The (100) surface of matlockite-type BaFI in P4/nmm (13.8 Å film) was studied in AM05, where its ionization potential (IP) equals 4.93 eV.

A sheet of WTe2 in P-6m2 (1 layer) was studied in r2SCAN+rVV10, where its ionization potential (IP) equals 4.88 eV.

Within HSE06, the GeSi2 (100) surface in I41/amd, No. 141 (7.8-Å-thick slab passivated with hydrogen) is found to have an ionization potential (IP) of 4.98 eV.

Within r2SCAN+D3(BJ)-ATM, a 2D sheet of AsNbO4 in P-1, No. 2 (1-layer-thick film) is found to have an ionization potential (IP) of 6.71 eV.

the CaBa2S3 (100) surface in Immm, No. 71 (8.6 Å slab) was studied in PBEsol, where its ionization potential (IP) equals 4.02 eV.

the PtK2H4 (100) surface in P42/mnm, No. 136 (8.3 Å slab) was studied in LDA, where its ionization potential (IP) equals 4.99 eV.

Within rev-vdW-DF2, the AuRbS2 (100) surface in P4/mbm, No. 127 (15.3 Å slab) is found to have an ionization potential (IP) of 5.46 eV.

Within HSE06, the (010) surface of Ga3P2As in Cc (17.5 Å film) is found to have an ionization potential (IP) of 5.60 eV.

Within r2SCAN, the MnTiO4 (100) surface in I-4m2, No. 119 (3.7 Å slab) is found to have an ionization potential (IP) of 7.02 eV.

Within HLE16, the Pb4GeTe5 (11-20) surface in R-3m, No. 166 (8.9 Å slab) is found to have an ionization potential (IP) of 5.82 eV.

Within HLE16, a 2D sheet of TiZrHfS6 in Cm, No. 8 (2-layer stack) is found to have an ionization potential (IP) of 7.93 eV.

The (010) surface of FeNb2O6 in C2/m (3.7 Å film) was studied in r2SCAN+rVV10, where its ionization potential (IP) equals 4.39 eV.

Within HSE12s, the Li4NaNBr2 (11-20) surface in R-3m, No. 166 (7.6 Å slab) is found to have an ionization potential (IP) of 4.06 eV.

The (100) surface of ScAgSe2 in P212121 (7.9 Å film) was studied in r2SCAN+D3(BJ), where its ionization potential (IP) equals 5.85 eV.

The (100) surface of YSc2N3 in P4/nmm (9.8 Å film) was studied in vdW-DF-cx, where its ionization potential (IP) equals 3.25 eV.

The (100) surface of CdSn4Se5 in I4/m (18.6 Å film) was studied in WC, where its ionization potential (IP) equals 4.32 eV.